* amorphous InGaZnO$_{4}$ with a low mass density of 5.53 g cm⁻³, Zn atom (bonded to 4 O; 3.66 Å from the defect) at interstitial H (charge -1; as H on metal; nearest metals In at 1.7 Å, Ga at 2.9 Å, In at 2.9 Å, Ga at 3.4 Å and Ga at 3.5 Å): LAK on r²SCAN geometries (remark: such values missed their lab check; a learned potential made the glass; usually not the lowest form at this charge; includes a lasting rearrangement of the glass) quadrupole coupling C_Q of ⁶⁷Zn 17.2 MHz